Calculated properties

When a rearranged form of fluorinated β-Ga2O3(010), with terminal F and bridging F, after adsorbing 5.8 HF per nm² (1.37 nm² cell) is calculated with r2SCAN+rVV10 (remark: a rebuilt layer, which a real surface needn't reach; from a provisional projection), the F-Ga ICOHP (avg.), added F attached to 2 Ga is -4.59 eV and the ⟨ICOBI⟩(F–Ga), added F, CN_Ga = 2 is 0.39. We ran r2SCAN+rVV10 on the initially bare GaN(10-10) surface at HF coverage of 4.1 nm⁻² (lateral cell area of 0.99 nm²) (remark: from a provisional projection) and found that its F-Ga ICOHP (avg.), added F attached to 1 Ga is -6.95 eV and its ⟨ICOBI⟩(F–Ga), added F, CN_Ga = 1 is 0.64.